Calculated properties

Ge10Si5C (P1) by GFN1-xTB (tight binding) => electronic DOS in a window of about ±0.4 eV centered on the Fermi energy 0.107 states/eV per atom
Hf3TiC2N2 (C2/m), neutral Hf vacancy (site 4 of 4), 48-atom cell by r2SCAN => electronic DOS in a window of about ±0.4 eV centered on the Fermi energy 0.244 states/eV per atom
Sn3Ge2 (tin germanide) (Cm), As atom occupying a Ge lattice site (next to 3 Ge and 1 Sn), sublattice concentration 1/12 by PBEsol => electronic DOS in a window of about ±0.4 eV centered on the Fermi energy 0.149 states/eV per atom
Hf3Te2 (hafnium telluride) (I4/mmm), Cu atom occupying a Hf lattice site (13-fold site), sublattice concentration 1/15 by LDA => electronic DOS in a window of about ±0.4 eV centered on the Fermi energy 0.614 states/eV per atom
Sc9Ga3O2 (scandium gallium oxide) (P-3m1), Zn atom occupying a Ga lattice site (site 2 of 2), sublattice concentration 1/6 by r2SCAN => electronic DOS in a window of about ±0.4 eV centered on the Fermi energy 0.821 states/eV per atom
Ti-Co-Cu compound Ti5Co6Cu (C2/m), neutral Ti vacancy (site 1 of 3), cell size N_atoms = 24 by PBEsol => electronic DOS in a window of about ±0.4 eV centered on the Fermi energy 0.720 states/eV per atom
Ba-Pt-Zn compound BaPt2Zn2 (I4/mmm) by HSE06 => electronic DOS in a window of about ±0.4 eV centered on the Fermi energy 0.281 states/eV per atom
La3Pt4 (R-3), Pd substituting for Pt (site 2 of 3), 1 in 16 by SOGGA => electronic DOS in a window of about ±0.4 eV centered on the Fermi energy 0.505 states/eV per atom
Ti2Co3Al3 (P4mm), neutral Co vacancy (next to 2 Al, 6 Co and 4 Ti), 32-atom cell by LDA => electronic DOS in a window of about ±0.4 eV centered on the Fermi energy 0.697 states/eV per atom
La3TiAl2O9 (lanthanum titanium aluminum oxide) (Cmmm), neutral La vacancy (site 2 of 2), cell size N_atoms = 30 by HSE06 => electronic DOS in a window of about ±0.4 eV centered on the Fermi energy 0.171 states/eV per atom, electron spin polarization in an energy window around E_F -52.88 %, net spin magnetisation per cell 1 Bohr magnetons, max. atomic spin moment m_s 0.212 Bohr magnetons
Ti3MoAl2 (P-3m1), neutral Al vacancy, 54-atom cell by r2SCAN => electronic DOS in a window of about ±0.4 eV centered on the Fermi energy 0.575 states/eV per atom
Ta3Si5C8 (Pm), Al atom occupying a Si lattice site (site 4 of 5), sublattice concentration 1/10 by r²SCAN-L => electronic DOS in a window of about ±0.4 eV centered on the Fermi energy 0.363 states/eV per atom